Simulation summary

compound; case; functional; remark; ¹⁷O QCC (C_Q) [MHz]
amorphous InGaZnO4 (cooled at 3 K/ps); "O atom (bonded to 3 Ga; 3.03 Å from the defect) at an O vacancy (charge 0; the missing O was bonded to 3 In; nearest metals In at 1.7 Å, In at 2.1 Å, In at 2.4 Å, Ga at 2.9 Å and Ga at 3.5 Å)"; LAK on r2SCAN geometries; "such values missed their lab check; a learned potential made the glass"; 4.87